Formula & Space group & Case & Theory & Remark & Result & expt. \\
\hline
Sn$_4$Ge$_2$S$_3$Te$_3$ & Pm & - & HSE06 hybrid DFT & doubtful: it includes the strain energy of another functional's geometry & energy of formation -0.19 eV per atom & - \\
La$_2$NBi & P4/nmm & - & PBEsol+SOC & - & calculated band gap 0.00 eV & - \\
Ca2AuO2I & R-3m & - & HSE03 & - & calculated smallest direct gap 3.739 eV & - \\
ordered Ta$_{0.5}$Nb$_{0.5}$ & Pmm2 & - & DFT-LDA & - & density of states within about 0.2 eV of the Fermi level 1.425 states/eV per atom & - \\
iridium aluminum oxide (IrAlO$_4$) & I4$_1$md & - & LAK & - & density of states within about 0.4 eV of the Fermi level 0.291 states/eV per atom & - \\
cesium lithium yttrium iodide (Cs$_2$LiYI$_6$) & Fm$\bar{3}$m & +1% [110] uniaxial strain & DFT (PBEsol) & - & mean electron mass 0.83 electron masses & - \\
uranium ruthenium boride (URuB$_4$) & Cmmm & - & DFT-LDA & - & density of states within about 0.4 eV of the Fermi level 0.965 states/eV per atom & - \\
intermetallic Ca$_2$PdIrIn & Pnma & - & PET-OMat-S (machine-learned potential) & - & bulk modulus 69 GPa & - \\
La2Te3 & Fddd & - & HSEsol & - & calculated smallest direct gap 1.607 eV & La2Te3 (I-43d): band gap = 1.4 eV \\
In$_3$Ga$_2$BSb$_6$ & P3m1 & biaxially strained by +1% in the (11$\bar{2}$0) plane & r2SCAN meta-GGA & - & strain normal to the (11-20) plane -0.741 % & - \\
lanthanum platinum aluminum germanide (LaPtAlGe) & Cmcm & -2% [010] uniaxial strain & DFT (PBEsol) & - & volume 20.5 Å³ per atom & - \\
zircon-type LuVO4 & I41/amd & - & r2SCAN meta-GGA & - & calculated band gap 3.29 eV & band gap = 3.8 eV (single crystal) \\
Zn2TeSe & P-4m2 & - & LAK & - & hole mass (harmonic mean over directions) 0.284 m_e & - \\
Ti$_2$CrCoPt$_2$Al$_2$ & Pmmm & +1.5% uniaxial deformation along [100], cell otherwise fixed & r2SCAN meta-GGA & doubtful & net moment 0.13 μB per atom & - \\
cadmium osmium chloride (CdOsCl$_6$) & R$\bar{3}$ & - & r2SCAN meta-GGA & - & net moment 0.25 μB per atom & - \\
tungsten digermanide (WGe$_2$) & I4/mmm & - & optB88-vdW & - & volume 15.9 Å³ per atom & - \\